[HSE] F_Se point defect in 1L Janus WSSe (2H), free-standing (remark: such sites, shapes and spins missed their lab check): spin magnetic moment per supercell, charge state -1 = 0.0 Bohr magnetons, distance from F to the nearest W atom, charge state q = -1 = 2.18 Å, atomic charge of F by Bader partitioning, total charge -1 = -0.77 e
[HSE] near-interface V_O in a SiO2/Si3N4 stack, z = 1.5 Å into a-SiO2 (z = 0 at interface 1), bonding neighbors: 2 Si (remark: one site in one model; the carrier is trapped on other atoms nearby): net spin moment, q = +1 = 1 Bohr magnetons, nearest Si–Si spacing across the vacancy for q = +1 = 4.60 Å, largest atomic Hirshfeld spin population, on N, charge state +1 = 0.52 Bohr magnetons
[HSE] free-standing single layer of 1T-HfS2 with one adsorbed platinum atom (remark: such sites, shapes and spins missed their lab check): spin magnetic moment per supercell, charge state -1 = 1 Bohr magnetons, distance from Pt to the nearest S atom, charge state q = -1 = 2.34 Å, out-of-plane height of Pt above the monolayer's outer atomic plane in the -1 charge state = 0.50 Å, atomic charge of Pt by Bader partitioning, total charge -1 = -0.29 e, spin magnetic moment per supercell, charge state -2 = 0.0 Bohr magnetons, distance from Pt to the nearest S atom, charge state q = -2 = 2.35 Å
[HSE] a Ga dangling bond (backed by three N) near the interface of SiO2 on the polar faces of GaN, 0.7 Å into the GaN from interface 1, the Ga face, (0001), of GaN against SiO2 (remark: one site in one model): net spin moment, q = 0 = 1 Bohr magnetons, length of the shortest bond formed by the Ga atom, with N, charge state 0 = 1.957 Å, intrinsic atomic orbital (IAO) partial charge of Ga in charge state 0 = 0.62 e, largest atomic Hirshfeld spin population, on Ga, charge state 0 = 0.52 Bohr magnetons
[HSE] Na-for-In substitution in a freestanding monolayer of InSe (remark: the same atoms are lower as another defect; such sites, shapes and spins missed their lab check): spin magnetic moment per supercell, charge state -2 = 0.0 Bohr magnetons, distance from Na to the nearest Se atom, charge state q = -2 = 2.78 Å, atomic charge of Na by Bader partitioning, total charge -2 = 0.82 e
[r²SCAN] an extra Rh atom in hydrogenated amorphous silicon carbide (SiC:H) with 42% H, charge +3, mean over cells' lowest sites (remark: the glass is a bond-switching model; charge or spin leaves the guest in some cells): total spin moment M_tot = 0 Bohr magnetons
[HSE] an adatom of Pd on free-standing monolayer PdSe2 (pentagonal) (remark: such sites, shapes and spins missed their lab check): spin magnetic moment per supercell, charge state +1 = 1 Bohr magnetons, spin magnetic moment per supercell, charge state 0 = 0.0 Bohr magnetons, spin magnetic moment per supercell, charge state -1 = 1 Bohr magnetons
[r²SCAN] an extra Na atom in silicon-rich hydrogenated amorphous silicon nitride (SiN:H) with 13% H, charge 0, mean over cells' lowest sites (remark: the glass is a bond-switching model; charge or spin leaves the guest in some cells): total spin moment M_tot = 1 Bohr magnetons